Computed values

[r2SCAN+rVV10] La2Br5 (lanthanum bromide) (space group P21/m): La 5d orbital occupancy per atom = 1.8, La 4f orbital occupancy per atom = 0.2, mean energy of the filled lanthanum 4f states measured from the valence band edge = -3.08 eV, Br 4p orbital occupancy per atom = 5.3, mean energy of the filled bromine 4p states measured from the valence band edge = -4.40 eV
[r2SCAN+U] Rb3Cu2NiCl9 (rubidium copper nickel chloride) (space group P-3m1): Rb 4p orbital occupancy per atom = 6.0, occupied Rb 4p band center relative to the Fermi level = -8.83 eV, Cu 3d orbital occupancy per atom = 9.5, occupied Cu 3d band center relative to the Fermi level = -2.96 eV, Ni 3d orbital occupancy per atom = 8.3, occupied Ni 3d band center relative to the Fermi level = -3.61 eV
[r²SCAN] Co2ZnC (space group R3m): Co 3d orbital occupancy per atom = 7.8, occupied Co 3d band center relative to the Fermi level = -1.92 eV, Zn 3d orbital occupancy per atom = 10, occupied Zn 3d band center relative to the Fermi level = -7.29 eV, C 2p orbital occupancy per atom = 3.4, occupied C 2p band center relative to the Fermi level = -5.73 eV
[r2SCAN+rVV10] C14H14ClN3O (space group P-1): C 2p orbital occupancy per atom = 2.7, mean energy of the filled carbon 2p states measured from the valence band edge = -5.23 eV, H 1s orbital occupancy per atom = 0.6, mean energy of the filled hydrogen 1s states measured from the valence band edge = -5.60 eV, O 2p orbital occupancy per atom = 4.7, mean energy of the filled oxygen 2p states measured from the valence band edge = -3.39 eV
[r²SCAN] SrScPt2 (space group R-3m): Sc 3d orbital occupancy per atom = 1.7, occupied Sc 3d band center relative to the Fermi level = -2.90 eV, Pt 5d orbital occupancy per atom = 9.2, occupied Pt 5d band center relative to the Fermi level = -3.13 eV
[r²SCAN] Ca-Au-Ga compound CaAu8Ga2 (space group C2/m): Au 5d orbital occupancy per atom = 9.7, occupied Au 5d band center relative to the Fermi level = -4.85 eV, Ga 4s orbital occupancy per atom = 1.4, occupied Ga 4s band center relative to the Fermi level = -6.86 eV, Ga 4p orbital occupancy per atom = 2.5, occupied Ga 4p band center relative to the Fermi level = -4.36 eV
[r²SCAN] Sr-Pd-Pt-Sn compound Sr2Pd3PtSn4 (space group P-4m2): Pd 4d orbital occupancy per atom = 9.4, occupied Pd 4d band center relative to the Fermi level = -3.28 eV, Pt 5d orbital occupancy per atom = 9.1, occupied Pt 5d band center relative to the Fermi level = -3.32 eV, Sn 5s orbital occupancy per atom = 1.5, occupied Sn 5s band center relative to the Fermi level = -7.56 eV
[r²SCAN] Y-Co-Ni compound YCo2Ni (space group R-3m): Y 4d orbital occupancy per atom = 2.4, occupied Y 4d band center relative to the Fermi level = -2.40 eV, Co 3d orbital occupancy per atom = 7.8, occupied Co 3d band center relative to the Fermi level = -2.30 eV, Ni 3d orbital occupancy per atom = 8.9, occupied Ni 3d band center relative to the Fermi level = -1.70 eV
[r2SCAN+rVV10] C7H9N2NaO6 (space group P-1): H 1s orbital occupancy per atom = 0.5, mean energy of the filled hydrogen 1s states measured from the valence band edge = -6.98 eV
[r²SCAN] RbIrF5 (rubidium iridium fluoride) (space group C2/c): Rb 4p orbital occupancy per atom = 6.0, mean energy of the filled rubidium 4p states measured from the valence band edge = -8.91 eV, Ir 5d orbital occupancy per atom = 6.4, mean energy of the filled iridium 5d states measured from the valence band edge = -3.26 eV, F 2p orbital occupancy per atom = 5.6, mean energy of the filled fluorine 2p states measured from the valence band edge = -4.51 eV
[r²SCAN] TiCoPd (space group C2/m): Ti 3d orbital occupancy per atom = 2.9, occupied Ti 3d band center relative to the Fermi level = -2.20 eV, Co 3d orbital occupancy per atom = 7.7, occupied Co 3d band center relative to the Fermi level = -2.49 eV, Pd 4d orbital occupancy per atom = 9.3, occupied Pd 4d band center relative to the Fermi level = -3.55 eV
[r²SCAN] CaMnSe2 (calcium manganese selenide) (space group R-3m): Mn 3d orbital occupancy per atom = 5.3, mean energy of the filled manganese 3d states measured from the valence band edge = -2.83 eV, Se 4p orbital occupancy per atom = 5.3, mean energy of the filled selenium 4p states measured from the valence band edge = -2.36 eV